Calculated properties

crystal	case	method	remark	result
bare (10-10) face of GaN	C atom (bonded to 3 H and C; C-C 1.53 Å; one of 3 alike) of intact adsorbed SiH3(NiPr2), θ = 1.01 nm⁻²	r2SCAN+rVV10	at best metastable, as a reacted form is lower	bond length C-H 1.09 Å; height above the adsorbate-free surface's top heavy atom 3.7 Å
gallium substituting for hafnium near the interface of amorphous HfO2 on amorphous In3GaZn2O8	6-coordinated site (all O) in amorphous HfO2, 5.8 Å away from interface 2	HSE06 hybrid DFT	one site in one model; shallow levels aren't counted	stable charge with the Fermi level at the VBM of amorphous In3GaZn2O8 1 e; stable charge with the Fermi level at the CBM of amorphous In3GaZn2O8 -1 e
rhombohedral perovskite AlLaO3	Sr_La, most stable configuration of each charge state	HSE06 hybrid DFT	rough, as the host's stress is far from linear; the supercell may bias an open shell's anisotropy; not checked against measurements	lowest principal value of the elastic dipole (positive if it expands the crystal) (charge +1, Fermi level at the valence band top) -2.1 eV; middle principal value of the elastic dipole (positive if it expands the crystal) (charge +1, Fermi level at the valence band top) 1.3 eV; highest principal value of the elastic dipole (positive if it expands the crystal) (charge +1, Fermi level at the valence band top) 5.9 eV
hydroxylated (001) surface of monoclinic ZrO2 with 7.5 bridging OH groups per nm²	band of the skeletal bend at Zr bonded to six O (mixed with the skeletal bend at Zr bonded to seven O; symmetric Hf-O stretch of O bonded to Hf and two Zr; one mode per cell) at the reacting site after the step O-H* + HfCl4 → O-HfCl3* + HCl, in-plane cell area of 1.1 nm²	r2SCAN+rVV10	not checked against measurements; the product may have lower forms	infrared intensity (per cell, field normal to the surface) 94 km/mol